Compound, Symmetry, Method, Result
ZnTi(BO3)2, R-3, r2SCAN, ion-clamped dielectric constant 4.44
La3In3SnTe7, R3, r2SCAN, ion-clamped dielectric constant 12.39
CaTaVO6, Cm, r2SCAN, ion-clamped dielectric constant 4.33
Nb2O5, Pbam, HSE06, ion-clamped dielectric constant 5.62; wavenumber of the lowest optical phonon at the Γ point -108 1/cm; max. Gamma-point phonon frequency (incl. LO/TO splitting) 978 1/cm
KLuS2, R-3m, r2SCAN, ion-clamped dielectric constant 4.57
InTiTaO6, P4_2nm, r2SCAN, ion-clamped dielectric constant 5.43; wavenumber of the lowest optical phonon at the Γ point -12 1/cm; max. Gamma-point phonon frequency (incl. LO/TO splitting) 836 1/cm
UTiV2O10, C2/c, r2SCAN, ion-clamped dielectric constant 5.91; wavenumber of the lowest optical phonon at the Γ point 65 1/cm; max. Gamma-point phonon frequency (incl. LO/TO splitting) 1036 1/cm; average frequency ω_avg of the polar lattice vibrations 160 1/cm
BiTaO4, C2/c, r2SCAN, ion-clamped dielectric constant 5.52; wavenumber of the lowest optical phonon at the Γ point -37 1/cm; max. Gamma-point phonon frequency (incl. LO/TO splitting) 902 1/cm